1. Bi-doped Σ7 (321)[-111] symmetric tilt grain boundary in fcc Au, on an Au site at a distance of 1.4 Å from the grain boundary plane, 1 solute atom per 0.95 nm² of boundary: DFT (r2SCAN) (remark: this method missed its lab check) E_seg relative to a substitutional site in bulk Au (negative if bound) -0.61 eV
2. bare AlN(10-10), surface Al atom (bonded to 3 N, and to O of the adsorbate; 0.1 Å above the adsorbate-free surface's top heavy atom) beside intact adsorbed acetylacetone (enol), coverage 1.08 per nm²: PBEsol ΔSCF on r²SCAN+rVV10 geometries (remark: its lab check passed, but had no case like this; its calibration, in a metal, may not carry over; at best metastable, as a reacted form is lower) E_B(Al 2p3/2) (adsorbate-free surface E_vac = 0, calibrated to one experimental line) 78.33 eV
3. hydroxylated β-Ga2O3(010) (5.8 terminal and 5.8 bridging OH/nm²) after adsorption of 0.7 HCl/nm², 1.37 nm² slab cell: HSE06//r²SCAN+rVV10 vacuum potential energy step change from the unmodified surface, relative to the deep-slab potential 0.29 eV
4. the aqueous cleavage of the Si-C bond of SiF3-CH3 (a cluster model of a low-k organosilicate) by HF, 2 further explicit waters, etchant at 1 mol/L, associative path: ωB97M-V/C-PCM//B3LYP-D4 (remark: this method missed its lab check) ΔG of the reactant complex vs. separated reactants (25 °C) 34.0 kJ mol⁻¹, G(TS1) − G(separated reactants) for Si–F bond formation with H transfer at 25 °C 50.3 kJ mol⁻¹, G(adduct intermediate) − G(separated reactants) at 25 °C 53.4 kJ mol⁻¹, Gibbs energy of the second transition state relative to the separated reactants (Si-O forms, Si-C breaks and 2 H transfers, 25 °C) 153.6 kJ/mol, free energy of the product complex with respect to the isolated reactants at 25 °C -55.4 kJ mol⁻¹
5. amorphous In-Ga-Zn oxide (In:Ga:Zn = 10:1:1), In atom (bonded to 5 O at 2.09 to 2.22 Å), defect-free, quenched sample 1: r²SCAN with semicore states (remark: such values missed their lab check, which had only other elements; a learned potential made the glass; the sign means little, as η is near 1) QCC C_Q for In-115 277 MHz
6. a-In-Zn-O (cation ratio In:Zn = 1:2), Zn atom (bonded to 4 O at 1.91 to 2.02 Å) (the lower in coupling of 2 such), undefected host, quenched structure no. 1: r²SCAN with semicore states (remark: such values missed their lab check; a learned potential made the glass; the sign means little, as η is near 1) ⁶⁷Zn quadrupole coupling C_Q (eQV_zz/h) -17.4 MHz
7. single Al-for-Ir substitution 0.8 Å under the terminating Si plane of IrSi(011), unit cell with b < a < c: BEEF-vdW on rescaled rev-vdW-DF2 geometries (remark: the same calculation in rev-vdW-DF2 missed its lab check on pure metals; reference state: a whole plane shifted sideways, so it may depend on the slab's size) energy of segregation from the corresponding site 3.5 Å deep to this site (negative if favorable) -0.21 eV
8. Σ3 (112) symmetric tilt grain boundary about the [1-10] axis in CsCl-type NiAl, with Ta substituting for Al, areal solute density 1.24 atoms/nm²: r²SCAN + Landauer transport (remark: this method missed its lab check on pure metals' clean boundaries; may not be converged) increase in resistance-area product over the clean boundary 0.188 fΩ m², area-specific resistance 0.479 fΩ m², mean reflection coefficient for electrons 33.4 %, Landauer conductance divided by cross-sectional area 0.6975 ×10¹⁵ S/m²
9. α-quartz SiO2, Al replacing Si adjacent to C replacing Si, charge +1, spin 1, about C1 symmetry, nucleus: Si with 4 O at 1.59 to 1.68 Å, 4.41 Å from the atom with the most spin: PBEsol on HSE06 geometries (remark: the isotropic part lacks core polarization) isotropic HFCC of ²⁹Si 9.31 MHz, ²⁹Si dipolar hyperfine coupling T (A∥ = a_iso + 2T) 0.17 MHz
10. isolated Tc⁰–Tl⁰ atom pair, zero of energy at infinitely separated atoms, lowest electronic state obtained: scalar-relativistic PBE0 (remark: not checked against measurements; lacks spin-orbit coupling, which matters here) V(r = 1.8 Å) 9.613 eV, V(r = 2 Å) 2.851 eV, V(r = 2.2 Å) 0.006 eV, V(r = 2.4 Å) -1.015 eV
11. Cp/Al-terminated Al3Ta(110), slab cell with a surface area of 1.86 nm²: r²SCAN+rVV10//rev-vdW-DF2 (remark: not checked against measurements) average formation energy per adsorbate at a coverage of 3.8 nm⁻², relative to gas-phase CH4 and H2 6.04 eV, average formation energy per adsorbate at a coverage of 4.3 nm⁻², relative to gas-phase CH4 and H2 6.19 eV, average formation energy per adsorbate at a coverage of 4.8 nm⁻², relative to gas-phase CH4 and H2 6.54 eV, average formation energy per adsorbate at a coverage of 5.4 nm⁻², relative to gas-phase CH4 and H2 6.80 eV
12. Ru(0001), with a quarter layer of O in hcp hollows (2×2), O atom (in O2Ru; bonded to Ru, and to Ru of the surface) of reacted RuO4 (split into O2Ru (on Ru) and 2 × O (on Ru)), coverage 0.99 per nm²: PBEsol ΔSCF on r²SCAN+rVV10 geometries (remark: not checked against measurements; other products may be lower) O 1s CLS vs. Ru-bonded O in gas-phase RuO4 (WF of the adsorbate-free surface added) -4.02 eV
13. polar Pca2₁ phase of HfO2 with 18.8 cat.% Dy and compensating vacancies on 4.69% of O sites, cell and ions relaxed to zero stress, single Hf26Dy6O61 SQS cell: r²SCAN+rVV10 (remark: the polar phase is strongly distorted) effective number of nearest neighbors of Dy 7.0, average first-shell bond length of Dy 2.312 Å, effective number of nearest neighbors of Hf 6.5, average first-shell bond length of Hf 2.127 Å, effective number of nearest neighbors of O 3.4, average first-shell bond length of O 2.150 Å
14. ZnInGaO4 (space group R3m, rhombohedral), Al replacing Ga, ordered structure, neutral charge state, defect concentration 1×10²⁰ cm⁻³: PBEsol (partly with r²SCAN force constants) + T-matrix and Boltzmann transport (remark: the same calculation in r2SCAN missed its lab check; the real, disordered material conducts heat much less well) mean phonon relaxation rate due to defect scattering at 0.5 THz 0.0031 ns⁻¹, mean phonon relaxation rate due to defect scattering at 1 THz 0.049 ns⁻¹, mean phonon relaxation rate due to defect scattering at 1.5 THz 0.26 ns⁻¹, mean phonon relaxation rate due to defect scattering at 2 THz 0.84 ns⁻¹, mean phonon relaxation rate due to defect scattering at 3 THz 4.9 ns⁻¹, mean phonon relaxation rate due to defect scattering at 4 THz 6.3 ns⁻¹
15. wz-CoO(0001) with 5.7 bridging OH nm⁻², as a model of the native oxide on cobalt, H2 adsorbed, in-plane cell area 1.40 nm²: r²SCAN+rVV10 dipole moment change per cell upon adsorption (positive end outward = positive) 0.00 e Å, vibrational zero-point term in the adsorption energy 0.06 eV, harmonic-limit adsorption entropy at 250 °C, 1 bar -77 J/(mol K)
16. a-In-Ga-O (cation ratio In:Ga = 1:1), O atom (bonded to 2 In and 1 Ga; 3.90 Å from the defect) at an O vacancy (charge +2; the missing O was bonded to 1 In and 2 Ga; nearest metals Ga at 1.7 Å, Ga at 1.8 Å, In at 2.1 Å, Ga at 3.0 Å and Ga at 3.2 Å): DFT (r2SCAN) (remark: not checked against measurements; a learned potential made the glass; without the cell's charged background, about 0.2 eV higher per unit of positive charge; with the core hole its sign may differ) initial-state O 1s core-level shift (CLS) from the mean O binding energy in the defect-free film -0.46 eV, change in the atom's initial-state O 1s binding energy on introducing the defect 0.07 eV
17. one added water molecule (whole or as two hydroxyls) in amorphous Ga-Zn oxide (Ga:Zn = 2:1), at a site beside a void where it rests at charge 0 as two hydroxyls, with O bonded to Ga at 1.88 Å, Ga at 1.95 Å, and O bonded to Ga at 1.83 Å: DD-PBE0 (remark: a learned potential made the glass; not checked against measurements, and a related check on crystals missed; one site in one model; includes a lasting rearrangement of the glass) dissociation energy ΔE_diss (intact molecule → two hydroxyls) -0.42 eV
18. Mo(CH2CHCHCH2)3(g) + 12 O2(g) → Mo(s) + 12 CO2(g) + 9 H2(g): RPBE//rev-vdW-DF2 (remark: this method missed its lab check, putting depositions too far uphill) reaction energy without zero-point or thermal corrections -48.32 eV, reaction free energy ΔG(T = 200 °C, p_i = 1 bar for each gas) -53.98 eV, reaction free energy ΔG(T = 300 °C, p_i = 1 bar for each gas) -54.90 eV, reaction free energy ΔG(T = 400 °C, p_i = 1 bar for each gas) -55.85 eV
19. monoclinic ZrO2(-111) ALD starting surface with 4.5 bridging hydroxyls (OH) per nm², reaction O-Zr(C5H5)(NMe2)2* → O-Zr(C5H5)(NMeCH2)* + HNMe2 (hydrogen transfer between ligands; following O-H* + ZrCp(NMe2)3 → O-Zr(C5H5)(NMe2)2* + HNMe2; the grafted Zr is bonded to two O of the surface), in-plane supercell area 1.33 nm²: HSE06-D3(BJ)//r²SCAN+rVV10 (remark: not checked against measurements) energy of reaction to the separated products 2.32 eV, reaction energy to infinitely separated products (best site among those sampled) 1.81 eV, reaction energy, final state = products on the surface before desorption 1.75 eV, desorption energy of the gaseous product 0.57 eV
20. gaseous Cu(NH2)⁻, doublet, anion of: amidocopper: ωB97X-D3(BJ) Hirshfeld partial charge on copper -0.47 e, amido ligand charge (Hirshfeld) -0.53 e, Cu Hirshfeld spin population 0.91, Hirshfeld N_α − N_β for the amido ligand 0.09
21. product complex of the gas-phase ligand exchange TiCpCl3 + BH3 → TiHCpCl2 + BH2Cl, 2S+1 = 1: ωB97X-D3(BJ) B-Cl internuclear distance for the bond formed in going from reactants to products 1.81 Å, MBO of the B–Cl bond that forms in the reaction 1.12
22. h-BN (space group P63/mmc), interstitial Fe: r²SCAN+rVV10 with HSE06 band edges (remark: a lower state may be missing; a charge may not be stable) lowest value of q among the stable charge states -1 e
23. PbZrO3 (space group Pbam), H on O's site, on the 4g site with 2 Zr + 1 Pb neighbours at a mean 2.21 Å, with the pure elements as reservoirs: hybrid DFT (HSE06) (remark: not checked against measurements) formation energy for E_F in the middle of the band gap 3.41 eV, stable charge state q at midgap E_F 1 e, E_f(q = +1, E_F = E_VBM) 1.47 eV, E_f(q = -1, E_F = E_VBM) 8.14 eV
24. O migration (inward) at tetragonal MoSi2(112) (Si termination), O overlayer of areal density 4.8 nm⁻² (4 atoms per cell), most weakly held atom penetrating from its optimal site on the surface to its optimal site no more than 2.15 Å beneath it, remainder left adsorbed: RPBE + harmonic transition-state theory on rescaled rev-vdW-DF2 geometries and vibrations (remark: not checked against measurements; a lower route may have been missed) log₁₀ rate constant (s⁻¹) at 200 °C -15.6, log₁₀ rate constant (s⁻¹) at 300 °C -10.6, log₁₀ rate constant (s⁻¹) at 400 °C -7.1
25. Ni2Al3(0001) (space group P-3m1, trigonal), outer planes as cut: Ni/Al/Al/Ni at depths of 0.0/1.0/2.4/3.5 Å, axes: 4.0 × 4.0 × 4.9 Å: optB88-vdW//rev-vdW-DF2 (remark: not checked against measurements) E_vac − E_F 4.45 eV
26. the reaction AlHCl2* → AlHCl* + Cl* on Al/Ir-terminated IrAl(110): r²SCAN+rVV10//rev-vdW-DF2 (remark: this method puts whole depositions too far uphill; a bond is so stretched that an adsorbate may be little more than its pieces) reaction energy with each species adsorbed separately 0.21 eV
27. a-In-Zn-O (cation ratio In:Zn = 1:3), H atom (neighbours Zn at 1.72 Å (which has 4 O), Zn at 2.02 Å (4 O), Zn at 2.02 Å (4 O); nearest O at 2.13 and 2.39 Å) with the most spin in its sphere at interstitial H (charge 0; as H on metal; nearest metals Zn at 1.7 Å, Zn at 2.0 Å, Zn at 2.0 Å, Zn at 2.7 Å and Zn at 3.1 Å): DFT (r2SCAN) (remark: a learned potential made the glass; the structure isn't a minimum in HSE06; this form is never the stable one in HSE06) ¹H isotropic hyperfine coupling constant 713 MHz, ¹H HFCC (smallest-magnitude principal component) 710 MHz, principal ¹H hyperfine coupling constant of intermediate magnitude 714 MHz, strongest principal hyperfine coupling to the hydrogen-1 nucleus 716 MHz
28. zincblende SiC, native C interstitial, 3C polytype, charge +1, spin 1/2, about D2 symmetry, nucleus: Si with 4 C at 1.86 to 1.89 Å, 4.4 Å from the atom with the most spin, mean of 4 alike: DD-PBE0 on HSE06 geometries integrated spin magnetization in the atom's Voronoi volume 0.010 electrons
29. gas-phase reaction YCp3 + HF → YCp2F + CpH: transition-state theory on PBE0-D3(BJ) (remark: not checked against measurements; the reactants first form a complex; the barrier from the reactants' complex may be much higher) base-10 logarithm of the per-molecule reaction rate in s⁻¹ at 300 °C and p(co-reactant) = 100 Pa 6.3, base-10 logarithm of the per-molecule reaction rate in s⁻¹ at 400 °C and p(co-reactant) = 100 Pa 5.9
30. a-HfO2 with an OH site density of 6.7 sites/nm², reaction OH* + FC6H4NH2 → C6H5FN* + H2O, in-plane cell area 1.19 nm²: HSE06-D3(BJ)//r²SCAN+rVV10 (remark: not checked against measurements; one patch of a glass that a learned potential made) ΔE, separated reactants → adsorbed products -0.48 eV, energy of the separated products relative to the separated reactants 0.39 eV, E(separated products) − E(separated reactants), with the surface annealed 0.04 eV, desorption energy of the gaseous by-product 0.87 eV
31. gas-phase dissociative electron attachment e⁻ + InMe2(NH3) → InMe(NH3) + CH3⁻: ωB97M-V//ωB97X-D3(BJ) (remark: not checked against measurements) thermodynamic energy threshold E_thr at 0 K 1.24 eV
32. diamond (C), substitutional Hg, lowest-energy structure taken separately for each charge: hybrid DFT (HSE06) formation energy change ΔE_form at the VBM for defect charge +1 and a -1.5% hydrostatic change in cell volume 720 meV, formation energy change ΔE_form at the VBM for defect charge +1 and a +1.5% hydrostatic change in cell volume -702 meV, ΔE_f at -2% biaxial strain in the (001) plane, lowest-energy defect orientation, q = +1, E_F = E_VBM 1837 meV, ΔE_f at +2% biaxial strain in the (001) plane, lowest-energy defect orientation, q = +1, E_F = E_VBM -1392 meV, change in defect formation energy at -1% strain under uniaxial stress along [110] for charge state +1, most favorable orientation, Fermi level at the VBM 465 meV, change in defect formation energy at +1% strain under uniaxial stress along [110] for charge state +1, most favorable orientation, Fermi level at the VBM -350 meV